Calculated properties

elementary step Al(CH3CH(CH2)CH3)(C5H5)* -> Al(CH3CH(CH2)CH3)* + C5H5* over Al-terminated Ni2Al3(10-11); harmonic transition-state theory on optB88-vdW//rev-vdW-DF2 (remark: the same calculation in rev-vdW-DF2 missed its lab check on barriers; no saddle, as the path falls straight to the products); log10 of the forward rate constant in s⁻¹ (200 °C) 11.3; log10 of the forward rate constant in s⁻¹ (300 °C) 11.7; log10 of the forward rate constant in s⁻¹ (400 °C) 12.0; log10 of the backward rate constant in s⁻¹ (300 °C, per site at unit coverages) 3.4